DFT results

Cd<sub>3</sub>SeS<sub>2</sub> in No. 43, (0 1 0) facet, Cd<sub>2</sub>SeS termination above Cd by r2SCAN+rVV10 -> computed surface bandgap E<sub>g</sub> 1.32 eV
monoclinic HfO<sub>2</sub>, Nb<sub>Hf</sub>–N<sub>O</sub> complex by PBE0 (remark: N_O–Nb_Hf(+6) may not be converged) -> (6+/5+) defect level above the top of the valence band 0.83 eV
zincblende SiGe, Vac<sub>Si</sub>–C<sub>Si</sub> complex, an ordered alloy by HSE06 hybrid DFT (remark: C_Si–v_Si can rearrange into a lower defect; C_Si(0) can rearrange into a lower defect) -> binding energy E<sub>b</sub> for C<sub>Si</sub><sup>0</sup> + Vac<sub>Si</sub><sup>+</sup> → (C<sub>Si</sub>–Vac<sub>Si</sub>)<sup>+</sup> (> 0 is attractive) 0.14 eV, binding energy E<sub>b</sub> for C<sub>Si</sub><sup>0</sup> + Vac<sub>Si</sub><sup>-</sup> → (C<sub>Si</sub>–Vac<sub>Si</sub>)<sup>-</sup> (> 0 is attractive) 0.08 eV
monoclinic ZrO<sub>2</sub> in No. 14, Pb<sub>Zr</sub> defect by r2SCAN with HSE06 band edges (remark: further charges may be stable) -> E<sub>ZPL</sub> (hole capture, initial charge -2) 2.91 eV, E<sub>rel</sub> (h⁺ capture at q = -2) 0.78 eV, mean energy of the phonons coupled to hole capture by a centre of charge -2 65 meV, lower bound on the Huang–Rhys factor S for hole capture in charge state -2 12.1, classical NMP hole-capture barrier (initial charge state -2) 1.44 eV, emission peak energy for radiative hole capture in charge state -2 2.12 eV
lanthanum manganese zirconium sulfide (La<sub>2</sub>MnZrS<sub>6</sub>) in No. 14, (Mn_Zr + Zr_Mn) defect complex, charge: 0 by r2SCAN meta-GGA -> formation energy of a close antisite pair 0.48 eV
calcium titanium oxide (Ca<sub>3</sub>Ti<sub>2</sub>O<sub>7</sub>) in No. 36, Ni<sub>Ti</sub> defect by r2SCAN with HSE06 band edges -> number of unpaired spins in charge state +3 3, number of unpaired spins in charge state +2 0.00, number of unpaired spins in charge state 0 0.00, number of unpaired spins in charge state -1 1, number of unpaired spins in charge state -2 2
gadolinium tungsten oxide (Gd<sub>6</sub>WO<sub>12</sub>) in No. 148, Vac<sub>Gd</sub><sup>0</sup> defect, Gd-rich by r2SCAN meta-GGA -> unrelaxed defect formation energy 14.86 eV, change in total magnetic moment 6 Bohr magnetons
Ag2BeGeS4 in I-4, Li on Be's site by r2SCAN with HSE06 band edges -> (0/−) defect level above the top of the valence band 0.20 eV, (0/−) defect level below the bottom of the conduction band 2.46 eV
MgZnO2 in P3m1, (11-20) surface, ending in MgZnO2 over MgZnO2 by r2SCAN meta-GGA -> outward relaxation of surface Mg atoms relative to the slab center -0.08 Å, outward relaxation of surface Zn atoms relative to the slab center -0.28 Å, outward relaxation of surface O atoms relative to the slab center -0.02 Å
cadmium sulfide (CdS) in No. 186, Vac<sub>Cd</sub> defect, site 2b at 1/3 2/3 0.83, in the growth that favours it most by r2SCAN+rVV10 with HSE06 band edges (remark: further charges may be stable) -> formation energy with the Fermi level at midgap 2.19 eV
BiSb<sub>7</sub>Te<sub>12</sub> in No. 12 by r2SCAN+rVV10 -> cell volume per atom 33.1 Å³ per atom
AlAgP<sub>2</sub>S<sub>6</sub> in No. 43, Vac<sub>P</sub> defect by r2SCAN with HSE06 band edges -> zero-phonon transition energy for electron capture by the q = 0 defect 1.48 eV, relaxation energy for electron capture in charge state 0 0.42 eV, average phonon energy for electron capture in charge state 0 47 meV, classical electron capture barrier ΔE<sub>b</sub> (initial charge 0) 0.68 eV, photoluminescence peak energy for radiative recombination of a conduction-band electron with the defect in charge state 0 1.06 eV, PL FWHM (300 K, electron capture, initial charge 0) 0.39 eV